Computed values

Compound & Space group & Theory & Remark & Result \\
\hline
Ir$_{2}$Sc$_{2}$B & C2/m & r2SCAN meta-GGA & - & net magnetic moment 0.00 μB/atom \\
Fe$_{2}$MnF$_{8}$ & Fmmm & r2SCAN+U & - & largest atomic moment 4.06 μB; magnetisation 0.00 T; lead of parallel spins over the best other order -104 meV per magnetic atom \\
Sc$_{4}$B$_{3}$Bi & C2/m & r2SCAN meta-GGA & - & formation energy -0.65 eV/atom \\
Y2ScNi2Bi5 & P3m1 & r2SCAN+rVV10 & - & calculated band gap 0.00 eV \\
MgSbTe & R3m & r2SCAN+rVV10 & - & net magnetic moment 0.00 μB/atom \\
V7O8 & I-42m & r2SCAN meta-GGA & - & density 5.39 g/cm³; energy above competing phases 36 meV/atom; cohesive energy 6.07 eV/atom; states at Fermi level 0.49 per eV per atom \\
CuO & P4$_{2}$/m & r2SCAN+U, Reuss's bound at 300 K & - & Reuss bulk modulus at 300 K by r2SCAN+U 171.9 GPa \\
BaFe$_{2}$O$_{3}$(OH)$_{2}$·9H$_{2}$O & P$\bar{1}$ & HSE06+D3 & - & volume 9.0 Å³/atom \\
Li$_{3}$GeS$_{2}$(11$\bar{1}$) surface & P2/m & r2SCAN meta-GGA & - & surface energy 0.46 J/m2 \\
Al$_{7}$Co$_{2}$Fe$_{5}$ & Cmmm & r2SCAN meta-GGA & - & volume 12.2 Å³/atom \\
Cr$_{2}$GeO$_{5}$ & Pmmn & r2SCAN+U & the magnetic order is undecided & net magnetic moment 0.00 μB/atom \\
Fe3Al8 & C2/c & r2SCAN meta-GGA & - & net magnetic moment 0.00 μB/atom \\